DFT results

According to DFT-r2SCAN, cubic Ir3Co (No. 221) (in the unit cell of Ir3Rh) has a net magnetic moment of 0.7 μB/atom. According to WC, RaCd2P2 (P-3m1) has a hole mass (harmonic mean over directions) of 0.108 m_e. According to DFT-r2SCAN, In2Ga2NSb3 (P3m1) has a formation energy of 0.2 eV/atom. At the DFT-r2SCAN level, tetragonal Zn3TiRh4 (No. 123) (in the unit cell of Al3TiRh4) shows a lowest optical phonon at the zone centre (negative if imaginary) of 99.72 cm⁻¹.